Simulation summary

Crystal; Space group; System; Method; Remark; Result
wurtzite aluminium nitride; -; Zn-Hf pair (Zn_Al–Hf_Al), in its lowest form at each charge; r2SCAN meta-GGA; not checked against measurements; "E(+1/0) - E_VBM 0.08 eV; pressure coefficient of ε(+1/0) − EV 0 meV/GPa; shift per unit pressure of the (+1/0) trap depth measured from the conduction band edge, EC − ET 42 meV/GPa"
tantalum trialuminide; #139; D022 structure, in shear on (110) along [1-10], other stresses relaxed; r2SCAN meta-GGA; -; "relative volume change at 1.4% shear strain 0.0 %; relative volume change at 3.5% shear strain 0.0 %; relative volume change at 7% shear strain 0.1 %; relative volume change at 10.5% shear strain 0.3 %; relative volume change at 14% shear strain 0.5 %"
cubic boron nitride; -; Si interstitial (Siᵢ), neutral; HSE06 (partly with r2SCAN force constants) + T-matrix; "not checked against measurements; from a small supercell, whose images affect the defect strongly"; ν_res, lowest resonant scattering frequency of phonons, sharp or broad, from phase shifts 5.7 THz
the gas-phase protolysis WF6 + CH3C(O)OH → W(CH3C(O)O)F5 + HF; -; -; ωB97X-D3(BJ); -; "distance between the W and F atoms of the reacting bond in the first reactant 1.84 Å; Mayer bond index for the W-F bond that reacts in the first reactant 1.09; W partial charge in the first reactant (Hirshfeld scheme) 0.99 e; H–O interatomic distance for the bond undergoing reaction in the second reactant 0.97 Å; MBO of the reacting H–O bond in reactant 2 0.95"
α-gallium mononitride; -; Zn-Mn pair (Zn_Ga–Mn_Ga), charge +1, spin 1, about Cs symmetry, nucleus: N with 1 Mn at 1.75 Å, 2 Ga at 2.02 Å and 1 Zn at 2.18 Å, 1.75 Å from the atom with the most spin; r2SCAN on HSE06 geometries; -; "¹⁴N nuclear quadrupole coupling constant 0.95 MHz; Voronoi spin population of the atom -0.006 electrons"
product complex of the gas-phase ligand exchange MoO2(acac)2 + BH3 → MoH(O)2(acac) + BH2OC(CH3)(CHC(CH3)(O)); -; "singlet; acac: acetylacetonate"; PBE0-D3(BJ)//ωB97X-D3(BJ); not checked against measurements; enthalpy relative to the separated reactants at 298 K -116.2 kJ mol⁻¹
tetragonal (P42/nmc) Hf₀.₅Zr₀.₅O₂ co-doped with 6.25 at.% Sr and 6.25 at.% W (cation basis); -; stress-free, one quasi-random Hf14Zr14Sr2W2O64 cell; HSE06 on r2SCAN+rVV10 geometries; "not checked against measurements; the tetragonal cell is distorted, and is tetragonal only on average"; "shift of the highest occupied level from its position in the polar Pca2_1 phase, using anion alignment -0.06 eV; E_CBM − E_CBM(polar Pca21 phase), aligned at the anions 0.21 eV"
clean Si₀.₇₅Ge₀.₂₅(001)(2×1); -; gain peak (mostly the scissor of PH2 bonded to Si) in the infrared difference spectrum (after less before, reacting groups only, field normal to the surface, 20 cm-1 line width) of the step PH3(g) → PH2* + H* (at the two atoms of one dimer (bare Si and bare Si)), 2.4 nm² cell; r2SCAN+rVV10; the product may have lower forms; harmonic vibrational wavenumber ν̃ 1074 1/cm
zinc-blende gallium monoarsenide; #216; Se-C pair (Se_As–C_As), in its lowest form at each charge; DD-r2SCAN; -; "P_min (q = 0), lowest principal value of the elastic dipole tensor Pij (P > 0 for expansion) -11.7 eV; P2 (q = 0), elastic dipole tensor eigenvalue with P1 ≤ P2 ≤ P3 (positive for expansion) -11.7 eV; P1 in the 0 charge state (elastic dipole principal values ordered P1 ≥ P2 ≥ P3, positive for dilatation of the crystal) -10.2 eV"
m-hafnium(IV) oxide; -; Ta-C pair (Ta_Hf–C_O), charge -2, spin 1/2, on the O site with 4 Hf at a mean 2.20 Å, about C1 symmetry, nucleus: O with 2 Hf at 2.03 to 2.11 Å and 1 Ta at 2.08 Å, 2.08 Å from the atom with the most spin; r2SCAN on HSE06 geometries; in a test radical the isotropic part was over 25% off the all-electron value; "isotropic ¹⁷O hyperfine constant A_iso 0.31 MHz; anisotropic ¹⁷O hyperfine coupling constant b (A∥ = a + 2b) -2.30 MHz"
bare Ta(110) slab; -; "surface Ta atom (bonded to 10 Ta, and to 2 C and W of the adsorbate; level with the adsorbate-free surface's top heavy atom) beside reacted W(CO)6 (split into C5O5W (on Ta) and CO (on Ta)), coverage 0.81 per nm²"; r2SCAN+rVV10; other products may be lower; "shortest Ta–Ta bond 2.74 Å; Ta-Ta bond length (max) 3.63 Å; length of the Ta-C bond to the adsorbed species 2.12 Å; length of the Ta-W bond to the adsorbed species 2.72 Å"
amorphous SiO2 with 1.4 free OH per nm²; -; "etch step (*O)SiF3 + HF(g) → *OH + SiF4(g) (HF breaking the last Si-O back bond, with a neighbouring group of the surface as the proton's relay; once the site has reacted with 2 HF), at the Si that starts bonded to F at 1.56, F at 1.57, F at 1.58 and O at 1.59 Å, whose 1.59 Å bond breaks, 1.45 nm² cell"; RPBE//r2SCAN+rVV10; "r2SCAN+rVV10 missed its lab check on barriers; a higher saddle may lie on the way; one patch of a glass that a learned potential made; one site of one small amorphous model; the saddle covers only a later part of the step; the surface is metastable, as it has a lower form"; "E_act (adsorbed reactants → TS) 1.75 eV; ΔE‡ measured from the separated reactants 1.60 eV"